Simulation summary

ωB97M-V//r²SCAN+rVV10 with a CCSD(T) cluster correction predicts that the etch step (*Si)3SiH + HF(g) → (*Si)2SiHF + *SiH (HF breaking the Si-Si back bond) on Si(111) capped by a monolayer of H, one on each topmost Si (surface area of 1.15 nm² per cell) (remark: not checked against measurements) has a ΔE_ads before reaction (negative if bound) of -0.10 eV and a reaction energy from the separated reactants to the product of -0.20 eV. ωB97M-V//r²SCAN+rVV10 predicts that the etch step (*O)2SiF(OH) + HF(g) → (*O)SiF2(OH) + *OH (HF breaking the Si-O back bond) on amorphous SiO2 with 4.1 OH per nm² (at a site where one Si atom starts bonded to F at 1.59, O at 1.59, O at 1.61, O at 1.63 Å, 1.45 nm² cell) (remark: not checked against measurements; one patch of a glass that a learned potential made; one site of one small amorphous model; the reference surface relaxed to a lower form; the surface is metastable, as it has a lower form) has a ΔE_ads before reaction (negative if bound) of -0.72 eV, a reaction energy from the separated reactants to the product of -0.38 eV and a reaction energy relative to the separated reactants, at the most favorable site found of -0.69 eV. HSE06-D3(BJ)//r²SCAN+rVV10 predicts that the reaction AsH3(g) → AsH2* + H* (dissociative adsorption; AsH2 goes to the Si atom and H to the Ge atom) at neighbouring atoms of two dimers in one row (bare Si and bare Ge) on clean Si(001)-2×1 (2.36 nm² cell) (remark: not checked against measurements) has an adsorption energy of the reactant before it reacts (negative values mean binding) of -1.17 eV. rev-vdW-DF2//r²SCAN+rVV10 predicts that the etch step (*Ge)(*GeH)2GeH + HBr(g) → (*Ge)(*GeH)GeHBr + *GeH2 (HBr breaking the Ge-Ge chain bond) on H-Ge(110) surface with each top Ge atom singly terminated (simulation cell of 1.36 nm²) (remark: not checked against measurements) has a ΔE_ads prior to reaction (< 0 when bound) of -0.17 eV and a reaction energy from separated reactants to product of 0.26 eV. ωB97M-V//r²SCAN+rVV10 gives the etch step (*N)2(*NH)Si(NH2) + COF2(g) → (*N)2(*NH)SiF + NH2(COF)(g) (COF2 replacing NH2) on beta-Si₃N₄ (0001) surface bearing 6.0 NH₂ and 6.0 NH per nm² (surface area of 1.50 nm² per cell) (remark: not checked against measurements) a ΔE_ads before reaction (negative if bound) of -0.52 eV, a reaction energy at infinite separation of both reactants and products of -1.60 eV, a reaction energy to the adsorbed products, referenced to the separated reactants, excluding desorption of -2.30 eV and a ΔE_des of the gaseous product of 0.70 eV. rev-vdW-DF2//r²SCAN+rVV10 gives the reaction OH* + EtSH → SEt* + H2O (surface group's replacement) on hydroxylated α-Al₂O₃(0001) with 15.3 bridging OH/nm² (A = 1.37 nm² per surface cell) (remark: not checked against measurements) an adsorption energy of the reactant before it reacts (negative values mean binding) of -0.48 eV and an energy of the separated products relative to the separated reactants, at the best site found of 1.11 eV. ωB97M-V//r²SCAN+rVV10 gives the ligand transfer Cl* + BBr3 → Br* + BClBr2, which hands Br to a top Hf atom (originally bonded to 4 O and 3 Cl) on chlorinated monoclinic HfO2(-111), with 9.2 Cl per nm² (1.31 nm² cell) (remark: not checked against measurements; includes the strain of a crowded layer) a ΔE_ads before reaction (negative if bound) of -0.46 eV.